Computed values

Task: estimate the DFT (r2SCAN) result for a (11-20) slab of Li2MgZnN2 [R3m, No. 160] (8.7 Å thick film).
Answer: conduction band minimum below the vacuum level 2.51 eV

Task: estimate the DFT (r2SCAN) result for a (100) slab of RhCu5 [Cmmm, No. 65] (7.3 Å thick film).
Answer: mean nearest-neighbour (NN) spacing 2.493 Å, geometric slab thickness excluding atomic radii 5.490 Å and separation of the closest pair of atoms 2.473 Å